chlorine-on-oxygen substitutional defect in InGaZnO₄ (amorphous, low density, 5.53 g/cm³), where the removed O had bonds to Ga (1.86 Å), Zn (1.94 Å) and In (2.32 and 2.40 Å) | DD-PBE0 (remark: a learned potential made the glass; not checked against measurements; one site in one model; a lower form of another sort isn't counted) | reaction energy of filling the O vacancy (negative if favourable) (from ½Cl2, charge 0 when empty and +1 when filled, Fermi level at the conduction band minimum) -1.11 eV | reaction energy of filling the O vacancy (negative if favourable) (from ½Cl2, charge +2 when empty and +1 when filled, Fermi level at the conduction band minimum) -2.17 eV